{"compound": "bare tungsten(110)", "system": "reaction Hf(NMe2)4 → C8H23HfN4* + H* (by C-H scission; Hf(NMe2)4 = tetrakis(dimethylamido)hafnium) at a full inhibitor layer of bis(dimethylamino)dimethylsilane (bound by SiMe2(NMe2)2 → SiC4H12N* + C2H6N*; 1.3 per nm²), less one molecule per cell,, 1.48 nm² cell", "method": "r²SCAN+rVV10", "qB(reacting W, TS) from Bader charge analysis [e]": 0.23, "qB(reacting C, TS) from Bader charge analysis [e]": 0.11, "qB(reacting H, TS) from Bader charge analysis [e]": -0.18}